Relaxed structures from a DFT study of Ce in place of Hf at the 180° domain wall on (100) in polar orthorhombic (Pca21) HfO2

They can include metastable forms and reference structures, such as a clean host or a free molecule. Learned potentials proposed many of the starting structures, and made any amorphous part.

The defect with the wall at one place (CeHf63O128), relaxed in r2SCAN+rVV10:
192
Lattice="5.0433 5.0175 0 -5.0433 5.0175 0 -0.0796 -0.0986 41.7542" pbc="T T T"
Hf 0.08 4.918 0.174
Hf 0.08 9.936 0.174
O -2.809 5.766 0.619
O 2.234 5.766 0.619
O -1.258 3.393 1.266
O -1.258 8.411 1.266
O 1.262 3.585 1.371
O 1.262 8.602 1.371
O -0.489 0.775 1.954
O -0.489 5.793 1.954
Hf -2.421 4.876 2.439
Hf 2.622 4.876 2.439
Hf 0.053 2.554 2.778
Hf 0.053 7.571 2.778
O -3.097 6.613 3.247
O 1.947 6.613 3.247
O -1.183 3.93 3.857
O 3.86 3.93 3.857
O -3.711 3.914 3.98
O 1.333 3.914 3.98
O -0.603 1.575 4.534
O -0.604 6.592 4.534
Hf -2.451 2.549 5.037
Hf -2.451 7.566 5.037
Hf 0.074 4.875 5.384
Hf 0.074 9.893 5.384
O -3.123 5.851 5.883
O 1.92 5.851 5.883
O -1.188 3.503 6.445
O -1.188 8.52 6.445
O 1.333 3.505 6.589
O 1.333 8.522 6.589
O -0.601 0.833 7.148
O -0.6 5.85 7.148
Hf -2.447 4.877 7.647
Hf 2.596 4.877 7.647
Hf 0.076 2.548 7.992
Hf 0.076 7.566 7.992
O -3.118 6.595 8.495
O 1.926 6.595 8.495
O -1.186 3.919 9.051
O 3.858 3.918 9.051
O -3.708 3.924 9.188
O 1.335 3.924 9.188
O -0.586 1.583 9.775
O -0.586 6.6 9.775
Hf -2.445 2.551 10.256
Hf -2.444 7.568 10.256
Hf 0.084 4.874 10.598
Hf 0.084 9.892 10.598
O -3.088 5.824 11.082
O 1.956 5.824 11.082
O -1.191 3.527 11.662
O -1.191 8.545 11.662
O 1.329 3.482 11.768
O 1.328 8.499 11.768
O -0.494 0.788 12.437
O -0.494 5.806 12.436
Hf -2.45 4.889 12.856
Hf 2.594 4.888 12.856
Hf 0.107 2.567 13.186
Hf 0.107 7.585 13.186
O -2.816 6.733 13.577
O 2.227 6.733 13.577
O -1.287 3.791 14.323
O 3.757 3.791 14.322
O -3.808 4.129 14.32
O 1.235 4.129 14.322
O 0.245 1.716 15.065
O 0.244 6.733 15.065
Hf 2.361 2.567 15.455
Hf 2.362 7.585 15.455
Hf -0.124 4.889 15.785
Hf 4.92 4.889 15.784
O -2.078 5.807 16.207
O 2.966 5.808 16.208
O 1.141 3.483 16.875
O 1.141 8.502 16.87
O -1.382 3.528 16.985
O -1.382 8.546 16.982
O 0.516 0.809 17.56
O 0.518 5.827 17.56
Hf -2.658 4.876 18.043
Hf 2.386 4.876 18.043
Hf -0.128 2.55 18.387
Hf -0.128 7.571 18.383
O -1.984 6.6 18.87
O 3.06 6.597 18.872
O -3.91 3.923 19.445
O 1.136 3.923 19.455
O -1.388 3.917 19.599
O 3.656 3.922 19.597
O 0.549 6.587 20.142
O 0.552 1.577 20.151
Hf 2.397 2.548 20.65
Hf 2.388 7.568 20.649
Hf -0.122 4.876 20.989
Hf 4.917 4.883 21.002
O -1.956 5.857 21.5
O 3.08 5.869 21.517
O 1.126 8.526 22.028
O 1.136 3.502 22.059
O -1.393 3.503 22.213
O -1.39 8.52 22.197
O 0.575 5.849 22.75
O 0.551 0.838 22.781
Hf -2.647 4.871 23.259
Hf 2.406 4.875 23.267
Hf -0.115 2.59 23.61
Hf -0.145 7.528 23.594
O -1.966 6.547 24.136
O 3.16 6.514 24.215
O -3.87 3.832 24.598
O 1.134 3.985 24.683
O 3.614 3.838 24.77
O -1.385 3.908 24.837
O 0.611 1.701 25.362
O 0.5 6.611 25.408
Hf 2.408 2.549 25.919
Hf -2.687 2.567 25.907
Ce 4.871 4.949 26.211
Hf -0.137 4.875 26.256
O -2.031 5.823 26.755
O 2.884 5.865 26.823
O 1.119 3.508 27.319
O 1.152 8.453 27.397
O -1.39 3.49 27.464
O -1.443 8.498 27.517
O 0.583 0.876 28.092
O 0.443 5.809 28.069
Hf -2.646 4.86 28.556
Hf 2.331 4.874 28.574
Hf -0.151 2.566 28.907
Hf -0.149 7.56 28.905
O -1.991 6.575 29.424
O 3.057 6.584 29.409
O -3.929 3.93 29.968
O 1.103 3.914 29.969
O -1.409 3.917 30.11
O 3.628 3.912 30.115
O 0.519 1.582 30.677
O 0.545 6.583 30.659
Hf -2.668 2.545 31.171
Hf 2.371 2.537 31.172
Hf -0.149 4.88 31.522
Hf 4.894 4.877 31.509
O -1.984 5.851 32.03
O 3.051 5.851 32.025
O 1.113 3.508 32.574
O 1.113 8.521 32.572
O -1.409 3.503 32.723
O -1.409 8.52 32.725
O 0.535 0.833 33.276
O 0.533 5.854 33.274
Hf -2.67 4.873 33.784
Hf 2.377 4.874 33.782
Hf -0.147 2.543 34.123
Hf -0.149 7.564 34.124
O -1.989 6.586 34.636
O 3.056 6.587 34.635
O -3.93 3.914 35.183
O 1.114 3.914 35.181
O -1.408 3.919 35.331
O 3.636 3.92 35.331
O 0.531 1.569 35.891
O 0.532 6.586 35.891
Hf -2.669 2.545 36.39
Hf 2.374 2.546 36.389
Hf -0.144 4.873 36.735
Hf 4.899 4.873 36.736
O -1.99 5.848 37.244
O 3.053 5.848 37.244
O 1.115 3.508 37.794
O 1.115 8.526 37.795
O -1.412 3.491 37.919
O -1.412 8.509 37.92
O 0.503 0.809 38.529
O 0.503 5.827 38.528
Hf -2.648 4.868 38.995
Hf 2.395 4.868 38.996
Hf -0.174 2.546 39.334
Hf -0.174 7.564 39.334
O -2.105 6.646 39.823
O 2.938 6.646 39.823
O -3.857 3.837 40.405
O 1.186 3.837 40.405
O -1.338 4.028 40.51
O 3.705 4.028 40.51
O 0.215 1.655 41.157
O 0.216 6.673 41.157
Hf -2.676 2.503 41.599
Hf 2.368 2.503 41.599

The defect with the wall at one place (CeHf63O128), relaxed in r2SCAN+rVV10:
192
Lattice="5.0433 5.0175 0 -5.0433 5.0175 0 -0.0796 -0.0986 41.7542" pbc="T T T"
Hf -4.95 4.928 0.15
Hf 0.094 4.928 0.15
O -2.798 5.775 0.595
O 2.245 5.775 0.594
O -1.246 3.402 1.242
O -1.246 8.42 1.241
O 1.273 3.593 1.348
O 1.273 8.611 1.347
O -0.48 0.784 1.929
O -0.48 5.801 1.929
Hf -2.411 4.884 2.416
Hf 2.632 4.885 2.415
Hf 0.062 2.562 2.754
Hf 0.062 7.579 2.754
O -3.091 6.62 3.224
O 1.953 6.621 3.223
O -1.176 3.938 3.833
O 3.868 3.938 3.831
O -3.703 3.922 3.959
O 1.34 3.922 3.96
O -0.601 1.582 4.507
O -0.601 6.599 4.507
Hf -2.446 2.557 5.014
Hf -2.446 7.574 5.014
Hf 0.078 4.884 5.361
Hf 0.078 9.902 5.359
O -3.125 5.863 5.863
O 1.918 5.863 5.862
O -1.185 3.511 6.422
O -1.185 8.53 6.417
O 1.337 3.516 6.574
O 1.337 8.535 6.572
O -0.608 0.846 7.116
O -0.609 5.863 7.115
Hf -2.447 4.887 7.627
Hf 2.598 4.887 7.626
Hf 0.072 2.554 7.97
Hf 0.072 7.575 7.966
O -3.135 6.592 8.482
O 1.91 6.595 8.48
O -1.189 3.926 9.028
O 3.857 3.925 9.018
O -3.71 3.93 9.184
O 1.334 3.925 9.186
O -0.618 1.577 9.73
O -0.615 6.588 9.721
Hf -2.455 2.554 10.237
Hf -2.445 7.574 10.236
Hf 0.068 4.884 10.574
Hf 0.073 9.91 10.586
O -3.14 5.879 11.111
O 1.894 5.868 11.094
O -1.189 3.513 11.641
O -1.179 8.537 11.609
O 1.339 3.512 11.801
O 1.336 8.529 11.785
O -0.633 5.86 12.334
O -0.609 0.849 12.365
Hf 2.593 4.88 12.846
Hf -2.461 4.883 12.854
Hf 0.061 2.598 13.196
Hf 0.09 7.535 13.18
O 1.911 6.555 13.724
O -3.216 6.521 13.803
O 3.816 3.839 14.184
O -1.188 3.992 14.269
O -3.668 3.847 14.358
O 1.331 3.916 14.424
O -0.665 1.708 14.949
O -0.555 6.618 14.994
Hf -2.462 2.557 15.505
Hf -2.41 7.592 15.494
Hf 0.083 4.882 15.842
Ce -4.926 4.957 15.798
O 1.978 5.83 16.341
O -2.937 5.872 16.409
O -1.172 3.515 16.906
O 1.336 3.497 17.049
O -1.206 8.461 16.984
O 1.389 8.505 17.102
O -0.635 0.883 17.682
O -0.497 5.817 17.657
Hf 2.591 4.868 18.142
Hf -2.385 4.881 18.161
Hf 0.098 2.574 18.494
Hf 0.094 7.569 18.492
O -3.107 6.594 18.993
O 1.94 6.586 19.008
O -1.157 3.922 19.556
O 3.875 3.938 19.555
O -3.683 3.922 19.697
O 1.354 3.927 19.693
O -0.567 1.592 20.271
O -0.592 6.593 20.252
Hf -2.426 2.545 20.757
Hf -2.429 7.571 20.756
Hf -4.945 4.883 21.096
Hf 0.098 4.886 21.109
O -3.094 5.852 21.605
O 1.941 5.852 21.61
O -1.166 3.517 22.161
O -1.166 8.529 22.16
O 1.354 3.506 22.297
O 1.354 8.523 22.298
O -0.568 0.829 22.886
O -0.567 5.849 22.884
Hf -2.428 4.879 23.365
Hf 2.619 4.878 23.368
Hf 0.101 2.555 23.707
Hf 0.102 7.576 23.708
O -3.072 6.624 24.191
O 1.972 6.623 24.192
O -1.175 3.903 24.771
O 3.868 3.903 24.773
O -3.699 3.949 24.878
O 1.344 3.948 24.878
O -0.48 1.625 25.546
O -0.48 6.642 25.546
Hf -2.435 2.542 25.966
Hf -2.436 7.559 25.966
Hf -4.922 4.864 26.296
Hf 0.122 4.863 26.295
O -2.805 5.716 26.687
O 2.24 5.716 26.687
O 1.247 3.301 27.431
O -1.274 3.64 27.431
O 1.247 8.319 27.431
O -1.275 8.657 27.431
O 0.255 0.698 28.175
O 0.256 5.716 28.175
Hf -2.671 4.863 28.565
Hf 2.372 4.863 28.565
Hf -0.114 2.542 28.894
Hf -0.114 7.559 28.894
O -2.069 6.641 29.317
O 2.974 6.642 29.317
O -3.893 3.948 29.984
O 1.15 3.948 29.984
O -1.374 3.903 30.091
O 3.67 3.903 30.091
O 0.522 1.606 30.671
O 0.523 6.623 30.671
Hf -2.651 2.556 31.152
Hf 2.393 2.556 31.152
Hf -0.122 4.88 31.494
Hf -0.122 9.897 31.494
O -1.981 5.848 31.978
O 3.062 5.848 31.978
O 1.14 3.507 32.563
O 1.14 8.524 32.563
O -1.383 3.512 32.701
O -1.383 8.529 32.701
O 0.548 0.835 33.258
O 0.548 5.853 33.258
Hf -2.646 4.882 33.758
Hf 2.397 4.882 33.758
Hf -0.124 2.553 34.102
Hf -0.124 7.571 34.102
O -1.971 6.598 34.605
O 3.072 6.598 34.605
O -3.906 3.926 35.163
O 1.138 3.926 35.163
O -1.384 3.928 35.306
O 3.659 3.928 35.306
O 0.55 1.58 35.87
O 0.55 6.598 35.87
Hf -2.648 2.555 36.365
Hf 2.395 2.556 36.365
Hf -0.124 4.882 36.712
Hf 4.92 4.882 36.712
O -1.971 5.856 37.219
O 3.072 5.856 37.219
O 1.135 3.516 37.772
O 1.135 8.534 37.772
O -1.393 3.501 37.895
O -1.393 8.518 37.895
O 0.52 0.817 38.506
O 0.52 5.835 38.506
Hf -2.631 4.877 38.971
Hf 2.413 4.877 38.971
Hf -0.157 2.555 39.31
Hf -0.157 7.572 39.31
O -2.09 6.655 39.799
O 2.954 6.655 39.798
O -3.842 3.847 40.381
O 1.201 3.847 40.381
O -1.323 4.037 40.486
O 3.721 4.037 40.486
O 0.229 1.665 41.134
O 0.23 6.683 41.134
Hf -2.662 2.512 41.575
Hf 2.381 2.512 41.575

The defect with the wall at one place (CeHf63O128), relaxed in r2SCAN+rVV10:
192
Lattice="5.0433 5.0175 0 -5.0433 5.0175 0 -0.0796 -0.0986 41.7542" pbc="T T T"
Hf 0.086 4.919 0.163
Hf 0.086 9.936 0.163
O -2.804 5.767 0.607
O 2.241 5.767 0.607
O -1.251 3.394 1.255
O -1.251 8.411 1.255
O 1.268 3.585 1.359
O 1.268 8.602 1.359
O -0.483 0.775 1.943
O -0.483 5.793 1.943
Hf -2.415 4.876 2.428
Hf 2.629 4.876 2.428
Hf 0.059 2.554 2.767
Hf 0.059 7.571 2.767
O -3.091 6.613 3.236
O 1.953 6.613 3.236
O -1.177 3.93 3.845
O 3.866 3.93 3.845
O -3.704 3.914 3.969
O 1.339 3.914 3.969
O -0.597 1.575 4.523
O -0.597 6.592 4.523
Hf -2.445 2.549 5.026
Hf -2.445 7.566 5.026
Hf 0.081 4.875 5.373
Hf 0.081 9.893 5.373
O -3.117 5.85 5.872
O 1.926 5.85 5.871
O -1.182 3.502 6.434
O -1.182 8.52 6.434
O 1.34 3.505 6.578
O 1.339 8.522 6.578
O -0.594 0.833 7.137
O -0.594 5.85 7.137
Hf -2.441 4.877 7.636
Hf 2.602 4.877 7.636
Hf 0.082 2.548 7.981
Hf 0.082 7.566 7.981
O -3.111 6.595 8.484
O 1.931 6.595 8.483
O -1.18 3.918 9.04
O 3.863 3.918 9.04
O -3.703 3.924 9.177
O 1.341 3.923 9.178
O -0.58 1.583 9.764
O -0.581 6.6 9.764
Hf -2.439 2.55 10.245
Hf -2.439 7.568 10.245
Hf 0.09 4.874 10.588
Hf 0.089 9.892 10.587
O -3.083 5.824 11.071
O 1.963 5.823 11.069
O -1.186 3.526 11.653
O -1.187 8.546 11.651
O 1.333 3.481 11.759
O 1.333 8.497 11.755
O -0.489 0.789 12.427
O -0.487 5.805 12.424
Hf -2.444 4.888 12.844
Hf 2.598 4.889 12.846
Hf 0.116 2.565 13.176
Hf 0.107 7.588 13.174
O -2.802 6.736 13.564
O 2.227 6.73 13.567
O -1.281 3.786 14.313
O 3.762 3.799 14.314
O -3.806 4.132 14.303
O 1.24 4.129 14.313
O 0.263 1.716 15.06
O 0.242 6.726 15.051
Hf 2.368 2.566 15.444
Hf 2.358 7.588 15.441
Hf -0.121 4.885 15.769
Hf 4.925 4.894 15.784
O -2.072 5.803 16.194
O 2.975 5.823 16.213
O 1.132 8.502 16.84
O 1.145 3.482 16.869
O -1.386 3.522 16.977
O -1.384 8.54 16.962
O 0.53 5.82 17.548
O 0.508 0.808 17.584
Hf -2.656 4.868 18.03
Hf 2.395 4.874 18.036
Hf -0.121 2.594 18.382
Hf -0.146 7.535 18.366
O -1.992 6.564 18.877
O 3.129 6.533 18.956
O -3.87 3.839 19.384
O 3.612 3.843 19.537
O 1.135 3.99 19.467
O -1.386 3.912 19.604
O 0.591 1.714 20.143
O 0.483 6.621 20.183
Hf 2.401 2.555 20.686
Hf 2.353 7.588 20.677
Hf -0.139 4.878 21.026
Ce 4.873 4.948 20.982
O -2.043 5.822 21.515
O 2.877 5.861 21.582
O 1.117 3.508 22.093
O -1.392 3.493 22.231
O 1.151 8.452 22.17
O -1.446 8.498 22.284
O 0.438 5.81 22.839
O 0.578 0.874 22.866
Hf -2.649 4.863 23.324
Hf 2.329 4.876 23.342
Hf -0.153 2.568 23.676
Hf -0.151 7.562 23.675
O -1.994 6.577 24.191
O 3.052 6.587 24.174
O -3.93 3.933 24.738
O 1.102 3.917 24.738
O -1.411 3.918 24.879
O 3.627 3.914 24.883
O 0.515 1.586 25.448
O 0.542 6.586 25.428
Hf -2.671 2.547 25.939
Hf 2.369 2.539 25.941
Hf -0.151 4.882 26.29
Hf 4.892 4.879 26.277
O -1.986 5.854 26.799
O 3.05 5.854 26.794
O 1.111 3.51 27.342
O 1.111 8.522 27.341
O -1.411 3.506 27.494
O -1.411 8.523 27.495
O 0.535 0.834 28.042
O 0.533 5.855 28.041
Hf -2.672 4.875 28.554
Hf 2.374 4.877 28.551
Hf -0.147 2.545 28.891
Hf -0.148 7.566 28.892
O -1.986 6.585 29.406
O 3.058 6.586 29.405
O 1.112 3.916 29.95
O -3.931 3.916 29.952
O -1.409 3.916 30.105
O 3.634 3.917 30.106
O 0.538 6.585 30.65
O 0.537 1.568 30.651
Hf -2.668 2.544 31.162
Hf 2.375 2.544 31.161
Hf -0.145 4.876 31.502
Hf 4.898 4.876 31.503
O -1.983 5.854 32.016
O 3.06 5.853 32.016
O 1.115 3.506 32.56
O 1.115 8.524 32.561
O -1.406 3.504 32.714
O -1.406 8.521 32.715
O 0.539 0.836 33.263
O 0.538 5.854 33.262
Hf -2.664 4.876 33.771
Hf 2.379 4.876 33.771
Hf -0.145 2.546 34.112
Hf -0.144 7.563 34.112
O -1.983 6.587 34.625
O 3.06 6.587 34.624
O -3.926 3.914 35.17
O 1.117 3.914 35.17
O -1.403 3.92 35.32
O 3.64 3.92 35.32
O 0.536 1.569 35.879
O 0.536 6.587 35.879
Hf -2.665 2.546 36.378
Hf 2.378 2.546 36.378
Hf -0.14 4.874 36.724
Hf 4.904 4.874 36.724
O -1.985 5.849 37.233
O 3.058 5.849 37.233
O 1.12 3.509 37.783
O 1.12 8.527 37.783
O -1.407 3.492 37.908
O -1.407 8.509 37.908
O 0.508 0.81 38.517
O 0.508 5.827 38.517
Hf -2.643 4.869 38.984
Hf 2.4 4.869 38.984
Hf -0.169 2.547 39.323
Hf -0.169 7.564 39.323
O -2.099 6.646 39.811
O 2.943 6.646 39.811
O -3.852 3.838 40.394
O 1.192 3.837 40.394
O -1.332 4.029 40.499
O 3.711 4.028 40.499
O 0.22 1.656 41.146
O 0.221 6.673 41.146
Hf -2.669 2.504 41.588
Hf 2.374 2.504 41.588

The defect with the wall at one place (CeHf63O128), relaxed in r2SCAN+rVV10:
192
Lattice="5.0433 5.0175 0 -5.0433 5.0175 0 -0.0796 -0.0986 41.7542" pbc="T T T"
Hf 0.086 4.919 0.164
Hf 0.086 9.936 0.164
O -2.803 5.767 0.609
O 2.24 5.766 0.608
O -1.251 3.393 1.256
O -1.251 8.411 1.256
O 1.268 3.585 1.361
O 1.268 8.603 1.361
O -0.483 0.775 1.943
O -0.483 5.793 1.943
Hf -2.415 4.876 2.429
Hf 2.629 4.876 2.429
Hf 0.059 2.553 2.768
Hf 0.059 7.571 2.768
O -3.091 6.613 3.237
O 1.952 6.613 3.237
O -1.177 3.93 3.846
O 3.866 3.93 3.846
O -3.704 3.913 3.971
O 1.339 3.913 3.971
O -0.599 1.574 4.522
O -0.599 6.591 4.522
Hf -2.445 2.548 5.027
Hf -2.445 7.566 5.028
Hf 0.08 4.875 5.374
Hf 0.08 9.893 5.374
O -3.12 5.852 5.875
O 1.923 5.852 5.875
O -1.183 3.502 6.435
O -1.182 8.52 6.435
O 1.34 3.507 6.583
O 1.34 8.524 6.583
O -0.6 0.835 7.133
O -0.6 5.852 7.132
Hf -2.442 4.877 7.639
Hf 2.602 4.877 7.639
Hf 0.078 2.547 7.982
Hf 0.078 7.564 7.981
O -3.121 6.589 8.49
O 1.922 6.589 8.49
O -1.181 3.918 9.041
O 3.862 3.918 9.041
O -3.703 3.92 9.189
O 1.34 3.92 9.19
O -0.597 1.572 9.747
O -0.597 6.589 9.747
Hf -2.442 2.547 10.248
Hf -2.442 7.564 10.248
Hf 0.083 4.877 10.593
Hf 0.083 9.893 10.59
O -3.114 5.847 11.096
O 1.932 5.846 11.097
O -1.179 8.526 11.649
O -1.179 3.507 11.65
O 1.341 3.501 11.791
O 1.341 8.517 11.787
O -0.581 0.825 12.375
O -0.58 5.844 12.374
Hf -2.439 4.875 12.855
Hf 2.607 4.873 12.856
Hf 0.092 2.547 13.199
Hf 0.088 7.572 13.198
O -3.079 6.621 13.678
O 1.957 6.616 13.682
O -1.184 3.897 14.261
O 3.859 3.898 14.263
O -3.712 3.949 14.363
O 1.337 3.942 14.371
O -0.484 1.619 15.042
O -0.493 6.631 15.036
Hf -2.449 2.538 15.449
Hf -2.443 7.553 15.456
Hf -4.926 4.859 15.802
Hf 0.116 4.856 15.778
O -2.823 5.709 16.175
O 2.231 5.718 16.184
O 1.243 3.297 16.926
O -1.284 3.629 16.919
O 1.233 8.301 16.901
O -1.281 8.648 16.916
O 0.253 0.695 17.705
O 0.244 5.692 17.667
Hf -2.666 4.847 18.051
Hf 2.365 4.858 18.059
Hf -0.115 2.575 18.387
Hf -0.136 7.524 18.379
O -2.092 6.602 18.828
O 3.012 6.587 18.887
O -3.86 3.86 19.416
O 3.62 3.829 19.53
O 1.147 4.003 19.498
O -1.375 3.899 19.598
O 0.535 1.749 20.182
O 0.449 6.645 20.207
Hf 2.388 2.558 20.686
Hf 2.355 7.59 20.681
Hf -0.142 4.876 21.028
Ce 4.879 4.935 20.983
O -2.066 5.811 21.495
O 2.866 5.848 21.558
O 1.117 3.508 22.105
O -1.392 3.495 22.229
O 1.154 8.447 22.181
O -1.447 8.493 22.28
O 0.431 5.807 22.841
O 0.57 0.867 22.872
Hf -2.651 4.863 23.324
Hf 2.328 4.875 23.338
Hf -0.151 2.568 23.675
Hf -0.151 7.563 23.676
O -1.998 6.579 24.187
O 3.047 6.59 24.166
O -3.928 3.935 24.741
O 1.105 3.921 24.74
O -1.409 3.918 24.877
O 3.628 3.915 24.88
O 0.513 1.589 25.449
O 0.539 6.588 25.429
Hf -2.67 2.547 25.938
Hf 2.37 2.54 25.94
Hf -0.149 4.881 26.289
Hf 4.894 4.88 26.277
O -1.986 5.854 26.796
O 3.049 5.854 26.791
O 1.113 3.509 27.343
O 1.113 8.522 27.341
O -1.409 3.507 27.492
O -1.41 8.524 27.493
O 0.535 0.834 28.042
O 0.533 5.855 28.041
Hf 2.375 4.877 28.55
Hf -2.671 4.876 28.553
Hf -0.146 2.545 28.89
Hf -0.147 7.566 28.891
O -1.985 6.586 29.405
O 3.059 6.586 29.404
O 1.114 3.917 29.95
O -3.93 3.917 29.952
O -1.408 3.917 30.105
O 3.635 3.917 30.105
O 0.538 6.586 30.65
O 0.538 1.569 30.65
Hf -2.666 2.544 31.161
Hf 2.377 2.545 31.161
Hf -0.144 4.877 31.501
Hf 4.899 4.877 31.503
O -1.982 5.854 32.016
O 3.061 5.854 32.016
O 1.116 3.507 32.56
O 1.116 8.524 32.56
O -1.405 3.504 32.714
O -1.405 8.522 32.715
O 0.539 0.836 33.263
O 0.539 5.854 33.262
Hf -2.663 4.876 33.771
Hf 2.38 4.877 33.771
Hf -0.143 2.546 34.113
Hf -0.144 7.563 34.113
O -1.982 6.587 34.625
O 3.061 6.587 34.625
O -3.925 3.914 35.171
O 1.119 3.914 35.171
O -1.402 3.921 35.321
O 3.641 3.921 35.321
O 0.537 1.569 35.88
O 0.537 6.587 35.88
Hf -2.664 2.546 36.379
Hf 2.379 2.546 36.379
Hf -0.139 4.874 36.725
Hf 4.904 4.874 36.725
O -1.984 5.849 37.234
O 3.059 5.849 37.234
O 1.12 3.509 37.784
O 1.12 8.527 37.784
O -1.407 3.492 37.909
O -1.407 8.509 37.909
O 0.509 0.81 38.518
O 0.509 5.827 38.518
Hf -2.642 4.869 38.985
Hf 2.401 4.869 38.985
Hf -0.168 2.547 39.324
Hf -0.168 7.564 39.324
O -2.099 6.646 39.812
O 2.944 6.646 39.812
O -3.851 3.838 40.395
O 1.192 3.838 40.395
O -1.332 4.029 40.5
O 3.711 4.029 40.5
O 0.222 1.656 41.147
O 0.222 6.673 41.147
Hf -2.669 2.504 41.589
Hf 2.374 2.504 41.589

The defect with the wall at one place (CeHf63O128), relaxed in r2SCAN+rVV10:
192
Lattice="5.0433 5.0175 0 -5.0433 5.0175 0 -0.0796 -0.0986 41.7542" pbc="T T T"
Hf 0.085 4.92 0.163
Hf 0.085 9.938 0.163
O -2.805 5.767 0.608
O 2.238 5.767 0.608
O -1.254 3.393 1.254
O -1.254 8.411 1.254
O 1.266 3.585 1.36
O 1.266 8.603 1.36
O -0.486 0.775 1.942
O -0.486 5.793 1.942
Hf -2.417 4.875 2.428
Hf 2.626 4.875 2.428
Hf 0.056 2.553 2.766
Hf 0.056 7.571 2.766
O -3.095 6.612 3.236
O 1.948 6.612 3.236
O -1.181 3.929 3.845
O 3.862 3.929 3.845
O -3.708 3.913 3.971
O 1.336 3.913 3.971
O -0.604 1.573 4.521
O -0.604 6.59 4.52
Hf -2.449 2.546 5.026
Hf -2.449 7.564 5.026
Hf 0.075 4.874 5.372
Hf 0.075 9.892 5.372
O -3.126 5.852 5.874
O 1.917 5.852 5.874
O -1.187 3.501 6.433
O -1.187 8.518 6.433
O 1.335 3.506 6.583
O 1.335 8.523 6.583
O -0.608 0.833 7.13
O -0.608 5.851 7.13
Hf -2.447 4.875 7.638
Hf 2.596 4.875 7.638
Hf 0.072 2.545 7.98
Hf 0.072 7.562 7.98
O -3.131 6.584 8.491
O 1.912 6.584 8.491
O -1.188 3.915 9.039
O 3.856 3.915 9.039
O -3.709 3.915 9.193
O 1.334 3.914 9.193
O -0.609 1.567 9.74
O -0.61 6.584 9.739
Hf -2.449 2.543 10.249
Hf -2.449 7.56 10.248
Hf 0.073 4.874 10.59
Hf 0.073 9.892 10.589
O -3.13 5.849 11.101
O 1.913 5.85 11.102
O -1.186 3.503 11.649
O -1.187 8.522 11.646
O 1.333 3.5 11.802
O 1.334 8.518 11.8
O -0.605 0.833 12.357
O -0.606 5.85 12.354
Hf -2.448 4.874 12.857
Hf 2.595 4.872 12.857
Hf 0.078 2.541 13.203
Hf 0.076 7.562 13.199
O -3.121 6.592 13.705
O 1.922 6.587 13.71
O -1.185 3.909 14.258
O 3.859 3.911 14.253
O -3.71 3.921 14.398
O 1.335 3.921 14.404
O -0.59 1.571 14.994
O -0.588 6.589 14.979
Hf -2.448 2.543 15.463
Hf -2.441 7.566 15.466
Hf -4.953 4.868 15.815
Hf 0.082 4.868 15.808
O -3.088 5.825 16.287
O 1.942 5.826 16.311
O -1.19 3.518 16.868
O -1.183 8.538 16.857
O 1.327 3.473 16.988
O 1.337 8.485 16.969
O -0.525 5.808 17.643
O -0.47 0.759 17.696
Hf -2.463 4.888 18.062
Hf 2.6 4.864 18.068
Hf 0.076 2.592 18.402
Hf 0.139 7.549 18.4
O 2.298 6.702 18.828
O -2.97 6.665 18.852
O -1.287 3.869 19.537
O -3.768 4.029 19.49
O 1.24 4.147 19.545
O -1.338 8.67 19.469
O 0.254 6.729 20.3
O 0.118 1.908 20.361
Hf -2.647 2.585 20.703
Hf 2.32 2.572 20.707
Hf -0.119 4.898 21.033
Ce 4.914 4.92 20.998
O -2.154 5.796 21.447
O 2.804 5.809 21.508
O 1.133 3.5 22.144
O -1.374 3.539 22.239
O 1.185 8.423 22.202
O -1.431 8.503 22.277
O 0.554 0.847 22.898
O 0.418 5.795 22.863
Hf -2.646 4.87 23.333
Hf 2.34 4.878 23.34
Hf -0.144 2.575 23.678
Hf -0.142 7.566 23.675
O 3.045 6.604 24.149
O -2 6.593 24.177
O -3.917 3.941 24.749
O 1.117 3.929 24.749
O -1.399 3.921 24.883
O 3.639 3.921 24.879
O 0.543 6.597 25.434
O 0.517 1.599 25.454
Hf 2.378 2.548 25.941
Hf -2.663 2.553 25.939
Hf -0.139 4.886 26.291
Hf 4.904 4.884 26.278
O -1.98 5.858 26.794
O 3.055 5.857 26.786
O 1.122 3.513 27.347
O 1.123 8.525 27.344
O -1.4 3.512 27.495
O -1.4 8.529 27.493
O 0.542 0.837 28.044
O 0.542 5.859 28.043
Hf -2.662 4.88 28.553
Hf 2.384 4.881 28.55
Hf -0.137 2.55 28.892
Hf -0.138 7.571 28.892
O -1.978 6.591 29.405
O 3.066 6.591 29.404
O -3.921 3.921 29.953
O 1.122 3.922 29.951
O -1.4 3.921 30.106
O 3.644 3.922 30.105
O 0.545 1.573 30.651
O 0.545 6.591 30.651
Hf -2.659 2.549 31.161
Hf 2.384 2.549 31.161
Hf -0.137 4.881 31.502
Hf 4.906 4.881 31.503
O -1.976 5.858 32.016
O 3.068 5.858 32.016
O 1.122 3.51 32.56
O 1.122 8.527 32.561
O -1.399 3.508 32.714
O -1.399 8.526 32.714
O 0.545 0.84 33.263
O 0.545 5.857 33.263
Hf -2.658 4.88 33.771
Hf 2.385 4.88 33.771
Hf -0.139 2.549 34.112
Hf -0.139 7.567 34.112
O -1.978 6.59 34.625
O 3.065 6.59 34.625
O -3.921 3.918 35.17
O 1.123 3.918 35.17
O -1.398 3.924 35.32
O 3.645 3.924 35.32
O 0.54 1.572 35.88
O 0.541 6.59 35.88
Hf -2.661 2.549 36.378
Hf 2.383 2.55 36.378
Hf -0.136 4.877 36.724
Hf 4.907 4.877 36.724
O -1.982 5.852 37.234
O 3.062 5.852 37.234
O 1.122 3.512 37.783
O 1.122 8.529 37.783
O -1.405 3.495 37.908
O -1.405 8.512 37.908
O 0.51 0.812 38.518
O 0.51 5.83 38.518
Hf -2.641 4.871 38.984
Hf 2.402 4.871 38.984
Hf -0.168 2.549 39.322
Hf -0.168 7.566 39.322
O -2.098 6.648 39.812
O 2.945 6.648 39.812
O -3.851 3.839 40.394
O 1.192 3.839 40.394
O -1.332 4.03 40.499
O 3.711 4.03 40.499
O 0.222 1.657 41.146
O 0.222 6.675 41.146
Hf -2.671 2.504 41.588
Hf 2.372 2.504 41.588
